## clean monoclinic ZrO2(-111) surface, surface Zr atom (bonded to 6 O and H, and to C of the adsorbate; 1.5 Å below the adsorbate-free surface's top heavy atom) beside intact adsorbed Zr(NEtMe)4, coverage 0.75 per nm²
PBEsol ΔSCF on r2SCAN+rVV10 geometries results
remark: its lab check passed, but had no case like this; less sure, as electrons probably drifted into a level that the hole pulls down; less sure for a transition metal in a compound
core-level Zr 3d5/2 binding-energy shift (relative to the substrate's own line): -0.12 eV